Computed values

compound  symmetry  case  method  remark  ionization energy [eV]
BeZnS2  Pmc21  (010) surface, 18.8 Å film  HSEsol  -  6.6
KBr3  R-3m  (11-20) surface, 10.6 Å film  HISS  -  7.5
rubidium bisulfide (RbHS)  R3m  (11-20) surface, film thickness 12.9 Å  MVS  -  4.9
Mo3S2Se4  Cm  sheet, 2-layer slab  r²SCAN+D3(BJ)  doubtful  4.9
MgBa2As2  Cmc21  (100) surface, film thickness 9.1 Å  SCAN+rVV10  -  3.4
HCoOCl  P63mc  (11-20) surface, film thickness 4.9 Å  DFT (PBEsol)  -  6.0
ZnLaPO  P4/nmm  (100) surface, film thickness 10.0 Å  BEEF-vdW  -  4.1
Sr3SSe2  P-3m1  (11-20) surface, film thickness 10.8 Å  HSE06 hybrid DFT  -  4.6
TeAsI  P21/m  sheet, 4 layers  r²SCAN+D3(BJ)  -  5.5
CsNa2Bi  P-3m1  (10-11) surface, 8.9 Å film  HSE06 hybrid DFT  -  2.9
YBr3  R-3  sheet, 2 layers  r²SCAN+D3(BJ)  -  7.9
NbLi2O3  C2/m  (010) surface, film thickness 4.4 Å  DFT (PBEsol)  -  4.8
InBiSb2Se6  Cm  sheet, 1L  DFT-LDA  doubtful  5.6
Cd2KCsP2  P-3m1  (11-20) surface, film thickness 6.6 Å  DFT-LDA  -  3.9
Pb4CdS5  Immm  (100) surface, 8.2 Å film  HISS  doubtful: the cells may differ in a second way, such as a distortion that only some of them made, so their differences needn't come from the stated change  5.3
Ca2SrTe3  P-3m1  (11-20) surface, film thickness 13.6 Å  DFT (PBEsol)  -  4.3
Fr2Se  -  (110) film, approximately 15 Å thick, with K on the outermost Fr sites  DFT (PBEsol)  -  3.6
Zn5Se2Te3  Imm2  (100) surface, film thickness 8.3 Å  r2SCAN meta-GGA  -  5.7
chalcopyrite GaInSb2  -  (110) surface, film thickness 11.2 Å  DFT (PBEsol)  -  4.5
LiPoO2Br  P21/m  (010) surface, film thickness 6.1 Å  BEEF-vdW  -  6.3
barium hexafluorostannate (BaSnF6)  Fm-3m  (001) surface, film thickness 13.6 Å  r2SCAN meta-GGA  -  9.1
Sr2GeAsSb  P-1  (100) surface, film thickness 13.5 Å  HSE06 hybrid DFT  -  3.8
BaCa3Ge2  Pmc21  (110) surface, 8.6 Å film  optPBE-vdW  -  2.7
HgTeSe2  C2/m  sheet, 3-layer slab  HSE06+D3  -  5.4
HgAsP  P3m1  (11-20) surface, 7.0 Å film  mBEEF  -  5.0
Ag2SiS3  Cmc21  (100) surface, film thickness 5.7 Å  DFT-LDA  -  5.9
zircon-type cerium(IV) orthosilicate  -  (110) surface, film thickness 9.9 Å  r2SCAN meta-GGA  -  7.7
Bi2S2Te  R3m  sheet, 2-layer slab  r²SCAN+D3(BJ)  doubtful  6.5
GdKS2  R-3m  (11-20) surface, film thickness 6.1 Å  r2SCAN meta-GGA  -  4.3
Zn2BeSSe2  Imm2  (100) surface, film thickness 3.8 Å  sX-LDA  -  6.6
BiCuSr  P-6m2  (11-20) surface, film thickness 4.5 Å  r²SCAN+rVV10+SOC  -  3.3
β-silyl rubidium  -  (100) surface, film thickness 13.8 Å  DFT-LDA  -  4.6